Computed values

According to PBEsol, a sheet of CaZnCl4 has an electron affinity of 3.69 eV.

According to TPSS, a sheet of indium(I) bromide (InBr) has an electron affinity of 2.50 eV.

At the r²SCAN level, a sheet of thallium gallium telluride (TlGaTe2) (remark: doubtful) shows an electron affinity of 3.94 eV.

At the SCAN level, a sheet of ordered As2S1.5Se1.5 shows an electron affinity of 4.89 eV.

According to PBEsol, a sheet of ordered WSe1.5Te0.5 (+1.5% uniaxial strain in its plane, at right angles to a shortest lattice vector) (remark: doubtful) has an electron affinity of 3.80 eV.

According to PBEsol, a sheet of SnPtSe4 has an electron affinity of 4.66 eV.

According to LAK, a sheet of WMoTe4 has an electron affinity of 3.43 eV.

At the HSE06@PBE level, a sheet of ordered GeS0.5Se0.5 (-2.4% biaxial strain in its plane) shows an electron affinity of 3.20 eV.

At the PBEsol level, a sheet of BiSbS3 (remark: doubtful) shows an electron affinity of 5.26 eV.

At the HSE06 level, a sheet of antimony(III) telluride (Sb2Te3) (-1.5% biaxial strain in its plane) shows an electron affinity of 3.85 eV.

According to r²SCAN, a sheet of HfSSe has an electron affinity of 5.13 eV.

At the HSE06@PBE level, a sheet of SnSSe (remark: doubtful) shows an electron affinity of 5.18 eV.

At the PBEsol level, a sheet of BiSbSe3 (+1.2% biaxial strain in its plane) shows an electron affinity of 5.21 eV.

According to PBE, a sheet of W2MoO6 has an electron affinity of 5.17 eV.

According to PBE, a sheet of chromium disulfide (CrS2) has an electron affinity of 4.93 eV.

According to PBE, a sheet of WSSe (-2% biaxial strain in its plane) (remark: doubtful) has an electron affinity of 3.98 eV.

According to LAK, a sheet of BiSb3Te6 (+1.5% biaxial strain in its plane) has an electron affinity of 4.18 eV.

According to revPBE, a sheet of GeBiSbTe4 (+1% biaxial strain in its plane) (remark: doubtful) has an electron affinity of 5.04 eV.

According to PBE, a sheet of HfPtSe4 has an electron affinity of 4.57 eV.

At the optB88-vdW level, a sheet of ZrSSe shows an electron affinity of 5.36 eV.

According to LDA, a sheet of GeP (+0.75% biaxial strain in its plane) has an electron affinity of 4.26 eV.

At the PBE level, a sheet of ordered Mo0.25W0.75S0.5Se1.5 (+2% biaxial strain in its plane) (remark: doubtful) shows an electron affinity of 4.04 eV.

According to r²SCAN, a sheet of ordered SnS0.5Se0.5 has an electron affinity of 3.20 eV.

At the PBEsol level, a sheet of W3Se5S (+2% biaxial strain in its plane) (remark: doubtful) shows an electron affinity of 3.73 eV.